r2SCAN+rVV10 gives CuSn2O3 (I4/mmm) a ΔHf of -1.21 eV atom⁻¹.
r2SCAN meta-GGA gives MnRhB (Pnma, no. 62) a D_calc of 8.22 g/cm^3, a formation energy with respect to competing phases of 60 meV per atom, a crystal binding energy relative to isolated atoms of 5.37 eV atom⁻¹ and a Fermi-level density of states of 0.30 per eV per atom.